Simulation summary

r2SCAN+rVV10 gives SrPtSb2 (P21/m) an electric field gradient Vzz at Pt of 6.28 ×10²¹ V/m² and a platinum electric field gradient (EFG) asymmetry parameter of 0.03.
HSE06 predicts that the gallium self-interstitial (Ga(i)) in GaAs (remark: further charges may be stable) has a (0/1+) defect level above the top of the valence band of 1.35 eV and a (0/1+) defect level below the bottom of the conduction band of 0.00 eV.
r2SCAN predicts that K3PuO4(OH)2·2H2O (P21/c) (at 300 K) has a median relaxation time τ of the heat carriers of 4.6 ps.
r2SCAN gives Ba2SrOsO6 (I4/m) a θCW of -7.4 K, a maximum magnon velocity of 8.0 km s⁻¹ and a minimum spin-wave velocity of 5.9 km s⁻¹.
HSE06 + spin-orbit coupling gives valence-band holes in Sr2HfSnO6 (P21/c) a max. power factor/τ (T = 300 K) of 25 ×10¹⁰ W/(m K² s), a max. power factor/τ (T = 600 K) of 38 ×10¹⁰ W/(m K² s) and a max. power factor/τ (T = 900 K) of 43 ×10¹⁰ W/(m K² s).
r2SCAN+rVV10 gives Cs2UO2Br4 (P21/c) (at 300 K) a v_median of heat-carrying phonons of 1.0 km s⁻¹.
r2SCAN gives MgAu3Zn3 (R-3) an electric field gradient Vzz at Au of 17.4 ×10²¹ V/m² and a gold electric field gradient (EFG) asymmetry parameter of 0.38.
r2SCAN predicts that HgBeSe2 (P-4m2) has a selenium electric field gradient (EFG) asymmetry parameter of 0.03.
r2SCAN predicts that LaYGaGe (Amm2) has a worst-axis resistivity scaling figure of merit ρ0 × λ of 111 ×10⁻¹⁶ Ω m².
r2SCAN with HSE06 band edges predicts that a niobium-for-zirconium substitution (Nb(Zr)) in Zr3GeO8 (I-42m) (site 2a at 0 0 0, in the growth that favours it most) has a defect formation energy at the valence band maximum (q = +1) of -2.65 eV, a defect formation energy at the valence band maximum (q = 0) of 0.82 eV and a defect formation energy at the valence band maximum (q = -1) of 5.74 eV.
r2SCAN predicts that AgAu5Al4 (Immm) has a silver electric field gradient (EFG) asymmetry parameter of 0.48.
r2SCAN gives CaIr2Ga2 (I4/mmm) an Ir quadrupolar coupling constant CQ (absolute value) of 474 MHz and a highest nuclear quadrupole resonance frequency of iridium of 237 MHz.
r2SCAN + spin-orbit coupling predicts that VCr2Ga (Ama2) has a V orbital moment for magnetization along [−0.82 1 0] of -0.021 μB.
r2SCAN predicts that ordered Ba0.5Sr0.5Fe2O4 (P-31m) has a minimum spin-wave velocity of 2.8 km s⁻¹.
r2SCAN predicts that chalcopyrite BeSiP2 has a polaron-renormalised hole mass of 0.44 mₑ.
r2SCAN + spin-orbit coupling gives Fe5Rh (C2/m) an orbital magnetic moment of rhodium with spins along the b axis of 0.056 μB and an orbital moment μL of Rh with magnetisation parallel to [101] of 0.052 μB.